Calculated properties

ordered Si0.5Ge0.5 (Cm), +0.8% uniaxial strain along [010] / PBE / longest distance from Ge to its first shell of neighbours 2.489 Å / mean transverse strain -0.142 %
Ge2 Ti1 V1 (Pmmm), at 6 GPa / PBEsol / longest distance from Ge to its first shell of neighbours 2.886 Å / change in volume -3.858 %
Ge2 Hf1 Pt1 (Pmn21), +2% biaxial strain in the (001) plane / r²SCAN / longest distance from Ge to its first shell of neighbours 2.887 Å / strain normal to the (001) plane -2.105 %
RuPtGeSi (P21), +1.5% biaxial strain in the (010) plane / PBE / longest distance from Ge to its first shell of neighbours 3.203 Å / strain normal to the (010) plane -1.682 %